Computed values

- RuH2(PF3)* → RuH(PF3)* + H* on Ru/Si-terminated RuSi(110) with the CsCl structure: rev-vdW-DF2 (remark: this method puts whole depositions too far uphill) energy change of the surface reaction, each species adsorbed on its own 0.20 eV
- Ge, Al at an interstitial site, best-case growth conditions for incorporation, μ_Al = 0 eV with the elemental standard state as zero: r2SCAN with HSE06 band edges + a hydrogenic model with r2SCAN's band mass (remark: an unsure finite-size correction; a lower state may be missing; not checked against measurements) energy of formation for net charge 0 with the electron chemical potential at the VBM 3.47 eV
- pair of neutral Cl and Tc atoms in vacuum, lowest state found, classical two-body scattering using the repulsive portion of V(R), COM collision energy: scalar-relativistic ωB97M-V (remark: not checked against measurements) momentum transfer cross-section σmt at a collision energy of 100 eV 3.82 Å², momentum transfer cross-section σmt at a collision energy of 300 eV 2.38 Å², momentum transfer cross-section σmt at a collision energy of 1000 eV 1.23 Å², momentum transfer cross-section σmt at a collision energy of 3000 eV 0.594 Å²
- aqueous conversion of [Pb(SO4)(H2O)3] (distorted seesaw, singlet, ligand bound by 1 sulfuryl O) to [Pb(SO4)(H2O)4] (square pyramidal, singlet, ligand bound by 1 sulfuryl O), balanced by liquid water; ligand, in any protonation state: sulfate: ωB97M-V/SMD//B3LYP-D4 with no outer waters (remark: not checked against measurements) standard ΔG at 25 °C 9.8 kJ/mol
- O-atom transfer RuO4(g) + CO(g) → RuO3(g) + CO2(g): transition-state theory with Eckart tunneling on PBE0-D3(BJ)//ωB97X-D3(BJ) (remark: the same calculation in ωB97M-V missed its lab check on rates; spin-contaminated; a far lower saddle may exist) log10 of the high-pressure-limit rate constant (cm³ molecule⁻¹ s⁻¹) at 100 °C -24.6, log10 of the high-pressure-limit rate constant (cm³ molecule⁻¹ s⁻¹) at 200 °C -22.0, log10 of the high-pressure-limit rate constant (cm³ molecule⁻¹ s⁻¹) at 300 °C -20.2, log10 of the high-pressure-limit rate constant (cm³ molecule⁻¹ s⁻¹) at 400 °C -18.9
- gaseous Y(iPr-fmd), name: (N,N'-diisopropylformamidinato)yttrium: binary-encounter-Bethe (BEB) theory on Hartree-Fock orbitals with an ωB97M-V threshold (remark: not checked against measurements; Hartree-Fock's electronic state may differ from DFT's) σ_max (total electron-impact ionization) 27.3 Å², incident electron energy at maximum ionization cross section 68 eV
- gas-phase reaction Al(CH3CH(CH3)O)(CH3)2 + SiH3NHSiH3 → Al(N(SiH3)2)(CH3)2 + CH3CH(CH3)OH, second reactant: a molecular model of an imide bridge; surface modeled: silicon nitride: transition-state theory with Eckart tunneling on ωB97M-V//ωB97X-D3(BJ) (remark: not checked against measurements; overstated, as the saddle lies below the reactants) log10 of the high-pressure-limit rate constant (cm³ molecule⁻¹ s⁻¹) at 100 °C -14.5, log10 of the high-pressure-limit rate constant (cm³ molecule⁻¹ s⁻¹) at 200 °C -14.2, log10 of the high-pressure-limit rate constant (cm³ molecule⁻¹ s⁻¹) at 300 °C -14.5, log10 of the high-pressure-limit rate constant (cm³ molecule⁻¹ s⁻¹) at 400 °C -14.7
- gaseous InMe2(OtBu), name: (tert-butoxo)dimethylindium: binary-encounter-Bethe (BEB) theory on Hartree-Fock orbitals with an ωB97M-V threshold (remark: not checked against measurements) electron collisional ionisation rate coefficient in a Maxwellian plasma with kT_e = 2 eV 4.5e-16 m³/s, electron collisional ionisation rate coefficient in a Maxwellian plasma with kT_e = 3 eV 3.7e-15 m³/s, electron collisional ionisation rate coefficient in a Maxwellian plasma with kT_e = 5 eV 2.6e-14 m³/s, electron collisional ionisation rate coefficient in a Maxwellian plasma with kT_e = 10 eV 1.4e-13 m³/s
- H-covered diamond(111), reaction H* + H* → H2(g) (recombinative desorption) at two neighbouring top atoms (C-H and C-H), periodic cell with a 0.88 nm² cross section: HSE06-D3(BJ)//r2SCAN+rVV10 (remark: its k-points omit Γ, so the gap may be too wide) lowest unoccupied orbital energy of the slab on the vacuum scale after the step, once any gaseous product has left -1.58 eV
- bond-breaking step that turns adsorbed CH3OH into adsorbed CH2OH plus hydrogen adatom on N/Ti-terminated TiN(100): harmonic transition-state theory on r2SCAN+rVV10//rev-vdW-DF2 (remark: the same calculation in rev-vdW-DF2 missed its lab check on barriers) log10 of the rate constant of the forward reaction in s⁻¹ at 200 °C -3.0, log10 of the rate constant of the forward reaction in s⁻¹ at 300 °C -0.4, log10 of the rate constant of the forward reaction in s⁻¹ at 400 °C 1.4, lg(k_rev/s⁻¹) at 300 °C, site-normalised, unit coverages 5.8, log10 γ at 300 °C, γ = reaction probability per gas-surface collision -9.8
- alpha-quartz SiO2, defect pair of an As-on-Si substitution and a N-on-O substitution, charge -1, spin 1/2, about C1 symmetry, nucleus: O with 2 Si at 1.60 to 1.61 Å, 4.4 Å from the atom with the most spin: HSE06 (remark: this charge is never the stable one) ¹⁷O HFC principal value Aii (lowest in magnitude) -7.67 MHz, ¹⁷O principal hyperfine coupling constant (middle by magnitude) -7.83 MHz, largest-magnitude principal value of the ¹⁷O hyperfine tensor -10.6 MHz, core contribution to the ¹⁷O Fermi contact term 0.50 MHz
- P4mm KNbO3(001) slab between two SrO-terminated SrRuO3(001) electrodes held at the same potential, 17 cation planes thick, ending in NbO2, cubic perovskite SrRuO3 strained to fit the film, abrupt single-domain model, planes counted from the interface that the polarization points away from: r2SCAN+rVV10 (remark: not checked against measurements) out-of-plane component of the cation–anion relative polar displacement for cation layer 7 0.12 Å, out-of-plane component of the cation–anion relative polar displacement for cation layer 8 0.07 Å, out-of-plane component of the cation–anion relative polar displacement for cation layer 9 0.11 Å, out-of-plane component of the cation–anion relative polar displacement for cation layer 10 0.07 Å, out-of-plane component of the cation–anion relative polar displacement for cation layer 11 0.11 Å, out-of-plane component of the cation–anion relative polar displacement for cation layer 12 0.06 Å
- thermal ALD of Rh on Rh(111) from Rh(hfac)(CO)2, then Si2H6, doses: 10 Pa for 2 s then 100 Pa for 10 s, with 5 s purges, hfac: hexafluoroacetylacetonate: a mean-field microkinetic model on r2SCAN+rVV10//rev-vdW-DF2 (worse than guessing on published processes) (remark: this model missed its lab check; the model has no sink for the precursor's carbon, so any that stays limits growth; the slab's lower magnetic state isn't used; no growth of Rh, with solid Si favoured; that may be false, as this functional puts deposition too far uphill) net per-cycle Rh growth at 100 °C 0.00 atoms/nm², net per-cycle Rh growth at 200 °C 0.00 atoms/nm², net per-cycle Rh growth at 300 °C 0.00 atoms/nm², net per-cycle Rh growth at 400 °C 0.00 atoms/nm²
- the aqueous cleavage of the Hf-N bond of Hf(NH2)3-NHHf(NH2)3 (a cluster model of a nitrogen-rich nitride of Hf) by HCl, 3 further explicit waters, etchant at 1 mol/L, its parts already together, a path on which the metal first binds the new group: B3LYP-D4/C-PCM (remark: this method missed its lab check; rough, as its top isn't a saddle; the metal has fewer neighbors than in many solids, so may react far more easily than its film; the metal may hold too few waters; ωB97M-V's barriers on metals are below measured ones; forms with a further bridge, which can be much lower, were left out) free energy rise between the two structures that determine the ωB97M-V barrier (25 °C) 42.1 kJ/mol
- pristine GaAs (110) facet, surface Ga atom (bonded to 3 As, and to Cl of the adsorbate; 0.3 Å below the adsorbate-free surface's top heavy atom) beside the adsorbed product of the step MoO2Cl2 → MoO2Cl* + Cl*, coverage 0.74 × 10¹⁴ cm⁻²: r2SCAN ΔSCF on r2SCAN+rVV10 geometries (remark: its lab check passed, but had no case like this; its calibration, in a metal, may not carry over; the product may have lower forms) Ga 2p3/2 XPS peak position on a binding-energy scale zeroed at the adsorbate-free surface's vacuum level and calibrated with one measured line 1122.05 eV
- N on O's site in amorphous InGaZnO4, at an O site originally bonded to Ga at 1.92 Å, Zn at 2.00 Å, Ga at 2.11 Å, In at 2.25 Å, Fermi level at the conduction band minimum, against ½N2 and ½O2: r2SCAN (remark: a learned potential made the glass; not checked against measurements, and a related check on crystals missed; a single hole may be bound too weakly; one site in one model) charged-state formation energy (q = 0) 4.81 eV
- O-site vacancy in amorphous quaternary In–Ga–Zn–O, In:Ga:Zn = 1:3:2, realization no. 3 of the 168-atom cell, electron chemical potential at the CBM, atomic reference ½O2: DD-PBE0 (remark: a learned potential made the glass; not checked against measurements; the highest saddle's energy is only estimated) combined formation (lowest) and long-range migration energy, E_f + Eb, in the +2 charge state 5.24 eV
- wurtzite ZnO, (0001) film at -3% biaxial strain, single domain: PBEsol (remark: not checked against measurements) elastic stiffness coefficient c11 (Voigt notation) 206 GPa, elastic stiffness coefficient c12 (Voigt notation) 135 GPa, elastic stiffness coefficient c13 (Voigt notation) 125 GPa, elastic stiffness coefficient c33 (Voigt notation) 279 GPa, elastic stiffness coefficient c44 (Voigt notation) 30 GPa
- the aqueous equilibrium [Zr(OH)4(H2O)2] + Cl⁻ + H⁺ ⇌ [ZrCl(OH)3(H2O)2] + H2O: DLPNO-CCSD(T)/CBS//B3LYP-D4 plus ωB97M-V/SMD solvation with no outer waters and a literature proton hydration energy (remark: not checked against measurements, and ωB97M-V/SMD's mean absolute error on binding constants is 8.1 log units) log10 equilibrium constant (25 °C) 12.9
- reaction [TaOF3(OH)(H2O)]⁻ + HF ⇌ [TaF4(OH)2]⁻ + H2O in aqueous solution: r2SCAN-D4/SMD//B3LYP-D4 with 12 explicit outer waters (remark: not checked against measurements, and ωB97M-V/SMD's mean absolute error on binding constants is 1.8 log units) log10 equilibrium constant (25 °C) 3.3
- bare, unpassivated NiSi(010) (space group No. 62, Pnma setting, b shortest), Cl atom (bonded to W) of intact adsorbed WOCl4, coverage 0.89 × 10¹⁴ cm⁻²: RPBE ΔSCF on r2SCAN+rVV10 geometries (remark: not checked against measurements; the thin slab distorts; the surface is metastable, as it has a lower form; at best metastable, as a reacted form is lower; a charge-transfer final state, so the main line may lie higher) ΔEB(Cl 2p3/2) relative to W-bonded Cl in WOCl4 gas with the surface's pre-adsorption work function added -3.36 eV
- zincblende GaN with 4.17% B cation substitution, fully relaxed Ga46B2N48 supercell, one special quasi-random structure: HSE06 on r2SCAN+rVV10 geometries (remark: this method missed its lab check) calculated band-gap energy (counting any defect levels) 3.19 eV
- NiAl (space group Pm-3m, cubic), Ir-on-Al substitution: r2SCAN (remark: not checked against measurements) defect formation energy relative to the lowest-energy Ir site at the Ni-rich limit where a native defect becomes spontaneous 0.66 eV, defect formation energy relative to the lowest-energy Ir site at the Al-rich limit where a native defect becomes spontaneous 2.71 eV, formation energy above that of the most favorable Ir site, for chemical potentials at the middle of their allowed range 1.68 eV
- HCl adsorbed on fluorinated monoclinic HfO2(001), with 7.6 bridging F per nm², coverage 0.95 per nm², reacted: split into Cl (on Hf) and H (on O), 1 Cl-H bond opened: r2SCAN+rVV10 (remark: not checked against measurements; one of several forms of this termination; the surface is metastable, as it has a lower form) reactive adsorption energy from the gas (negative if exothermic) -1.43 eV